Simulation summary

Formula  Space group  Case  Functional  Distance between the Si-Si neighbours that the load stretches most (at 0% shear strain) [Å]  Distance between the Si-Si neighbours that the load stretches most (at 1.4% shear strain) [Å]  Distance between the Si-Si neighbours that the load stretches most (at 3.5% shear strain) [Å]  Distance between the Si-Si neighbours that the load stretches most (at 7% shear strain) [Å]  Distance between the Si-Si neighbours that the load stretches most (at 10.5% shear strain) [Å]  Distance between the Si-Si neighbours that the load stretches most (at 14% shear strain) [Å]
Si  Fd3̄m, No. 227  ordered alloy with Se substituting for 1 of 16 Si atoms, neutral Si15Se cell of symmetry F-43m, in shear on (111) along [11-2], other stresses relaxed  r²SCAN  2.325  2.329  2.334  2.342  2.353  2.364